Calculated properties

Compound; Space group; Method; Remark; Bulk modulus B [GPa]; measured
CoPtTi2Zr2; C2/m; EAM (force field); -; 140; -
Al3BGa2N6; P3m1; PET-OMAD-S (machine-learned potential); -; 204; -
ordered Ta0.25Nb0.75As0.5P0.5; Cm; PET-OMat-S (machine-learned potential); -; 177; -
ordered Hg0.5Zn0.5S; P-3m1; PET-OMAD-S+D3(BJ) (machine-learned potential); -; 59; -
SSe3TiW; P3m1; GFN1-xTB (tight binding); -; 53; -
W7Ru; P-4m2; PET-OMat-S (machine-learned potential); -; 278; -
Al3As5Ga3P; P3m1; PET-OMat-S (machine-learned potential); -; 65; -
Mg2CdBeS4; Cm; DFT (PBEsol); -; 64; -
wurtzite InN; P63mc; PBE+D3(BJ); -; 124; bulk modulus 140 GPa (wurtzite, X-ray)
CoFe7MnNi5; P4mm; PET-OMat-S (machine-learned potential); -; 141; -
MoPb2; P6222; DFT (PBEsol); -; 105; -
fcc Mo; -; EAM (force field); doubtful: the cell is unstable against strain in DFT; 134; Mo (Im-3m): bulk modulus 272.5 GPa (298 K, isothermal)